Simulation summary

* Ba₂SrHf₃O₉ in Cmmm, orthorhombic: PBE formation enthalpy -3.43 eV atom⁻¹
* zinc blende BP: PBE ⟨ε_∞⟩ 9.158, n_avg (long-wavelength limit, mean over directions) 3.026, Δn (n_e − n_o) 0.000 [experiment: electronic permittivity = 8.2 (zinc-blende), refractive index = 3.25 (at 589 nm)]
* rock-salt MgS in Fm-3m, +0.75% biaxial strain in the (111) plane: RPBE orientationally averaged effective hole mass (harmonic average) 0.529 m_e
* anatase-type SnO₂: SCAN calculated band-gap energy 2.10 eV [experiment: SnO2 (phase not stated): band gap = 3.6 eV (bulk, approximate)]